DFT results

- Sr2IrPdN [P4/mmm, #123]: r²SCAN E_form -0.65 eV per atom
- La6RhIn3 [Pnnm]: r²SCAN ρλ along the worst axis 40.4 ×10⁻¹⁶ Ω m²
- Au2ZrGa [I4/mmm, #139]: r²SCAN zirconium electric field gradient (Vzz) 3.05 ×10²¹ V/m², EFG asymmetry parameter η at the Zr site 0.00, Zr quadrupolar coupling constant CQ (absolute value) 13.0 MHz, frequency of the uppermost Zr NQR line 3.89 MHz, gallium electric field gradient (Vzz) 9.14 ×10²¹ V/m², EFG asymmetry parameter η at the Ga site 0.00
- Fe2AlSi [Fm-3m, #225]: r²SCAN Fe 3d PDOS per atom integrated over occupied states 7.2, band center ε_3d − EF of occupied Fe states -1.55 eV, Al 3p PDOS per atom integrated over occupied states 2.2, band center ε_3p − EF of occupied Al states -4.75 eV, Si 3p PDOS per atom integrated over occupied states 2.8, band center ε_3p − EF of occupied Si states -4.84 eV
- K2Cu3CdF12 [R-3m, #166]: r²SCAN mean atomic volume 14.4 Å³/atom
- CsYIn2Cl6 [R3, #146]: r2SCAN+rVV10 calculated E_gap 3.72 eV
- CeSc2I6 [C2/m]: r2SCAN+rVV10 scandium electric field gradient (Vzz) 1.34 ×10²¹ V/m², EFG asymmetry parameter η at the Sc site 0.49, Sc quadrupolar coupling constant CQ (absolute value) 7.15 MHz, frequency of the uppermost Sc NQR line 1.49 MHz
- Nb6Mo5Cu [Immm]: r²SCAN L* value 83, CIELAB a* (+ red, − green) 1, b* (CIELAB color) 5, CIELAB chroma C* 5
- K2YNpTe4 [P2/m, #10]: r2SCAN+rVV10 shifted to the HSE06 gap refractive index extrapolated to infinite wavelength 2.49, high-frequency dielectric constant 6.20, refractive index at 589 nm 2.93, birefringence Δn at long wavelengths 0.233, 589 nm birefringence 0.576, lowest photon energy with direct absorption coefficient α_dir ≥ 1 μm⁻¹ 2.04 eV
- Zr2TaSe6 [C2/m, #12]: r2SCAN+rVV10 Zr 4d contribution to N(EF) in states per eV per Zr atom 0.50, Ta 5d contribution to N(EF) in states per eV per Ta atom 1.00, Se 4p contribution to N(EF) in states per eV per Se atom 0.11
- LiSr2InBr6 [R3]: r2SCAN+rVV10 E_above_hull 81 meV per atom, E_coh per atom 3.58 eV per atom, density ρ 3.81 g/cc
- Y3Zr2N4 [P-3m1]: r2SCAN+rVV10 shear modulus of elasticity 76.8 GPa, Young's modulus 197 GPa, Poisson ratio (ν) 0.29, density ρ 6.17 g/cc, hydrostatic bulk modulus 153 GPa, universal anisotropic index 2.1
- TiTaRh [Cmcm, #63]: r²SCAN mean atomic volume 15.9 Å³/atom
- kieserite-type FeSO4·H2O: r2SCAN+U Fe 3d PDOS per atom integrated over occupied states 6.2, occupied Fe 3d band center relative to the valence band maximum -3.09 eV, H 1s PDOS per atom integrated over occupied states 0.3, occupied H 1s band center relative to the valence band maximum -9.02 eV, S 3p PDOS per atom integrated over occupied states 1.2, occupied S 3p band center relative to the valence band maximum -7.77 eV
- RuAlSi [P-1, #2]: r²SCAN abs. cross section per particle volume (small sphere in water, 400–700 nm) 5.4 μm²/μm³, abs. cross section per particle volume (small sphere in water, 700–1350 nm) 1.7 μm²/μm³
- Hf3O [R-3c, #167]: r²SCAN shear modulus of elasticity 84.6 GPa, Young's modulus 215 GPa, Poisson ratio (ν) 0.27, density ρ 13.4 g/cc, hydrostatic bulk modulus 158 GPa, universal anisotropic index 0.22
- TiPt2Zn [Pmmn, #59]: r²SCAN E_form -0.90 eV per atom
- La2MgNiO6 [C2/m, #12]: r2SCAN+U E_form -2.83 eV per atom
- ScTiV2O6 [R3]: r2SCAN+U ratio of bulk to shear moduli (K/G) 2.54, P-wave velocity VP 8.25 km s⁻¹, shear sound velocity 4.19 km s⁻¹, average elastic wave velocity vm 4.70 km s⁻¹, Debye temperature TD 635 K, minimum phonon thermal conductivity 1.9 W/m-K
- MoCrP [P-62m]: r²SCAN (remark: metallic, and in good metals electrons carry most of the heat) ratio of bulk to shear moduli (K/G) 2.44, P-wave velocity VP 6.49 km s⁻¹, shear sound velocity 3.34 km s⁻¹, average elastic wave velocity vm 3.74 km s⁻¹, Debye temperature TD 473 K, minimum phonon thermal conductivity 1.3 W/m-K
- LaNi3Cu2 [Cmmm]: r²SCAN shear modulus of elasticity 55.3 GPa, Young's modulus 145 GPa, Poisson ratio (ν) 0.32, density ρ 8.48 g/cc, hydrostatic bulk modulus 131 GPa, universal anisotropic index 0.22
- ZrAl2Ge [I4/mmm, #139]: r²SCAN wavelength of the reflectance dip 730 nm, minimum reflectance of the dip 55 %
- SrMgAuSn2 [I-4m2, #119]: r²SCAN nearest-neighbour Au–Sn distance 2.83 Å, nearest-neighbour Mg–Sn distance 2.83 Å, nearest-neighbour Sr–Sn distance 3.56 Å
- RuPSe [P21/c, #14]: r²SCAN electron mass in a direction 23° away from the perpendicular to the b–c plane 0.60 m_e, electron mass 23° off the c-axis 2.6 m_e, me* along b 3.6 m_e